Calculations on an O atom (bonded to 1 In and 3 Zn; 2.74 Å from the defect) at interstitial H (charge -1; as a hydroxyl; nearest metals Zn at 2.4 Å, Zn at 2.4 Å, Zn at 2.5 Å, In at 2.7 Å and Ga at 2.8 Å) in amorphous-phase InGaZnO$_{4}$ with r2SCAN (remark: not checked against measurements; a learned potential made the glass; metals trap two of the electrons, and in HSE06 such forms are almost never as stable as charge +1; includes a lasting rearrangement of the glass; without the cell's charged background, about 0.2 eV higher per unit of positive charge; with the core hole its sign may differ) yield an initial-state O 1s binding-energy shift (relative to its element's mean in the defect-free film) of 0.10 eV and an initial-state O 1s binding-energy shift (relative to the same atom without the defect) of 0.42 eV.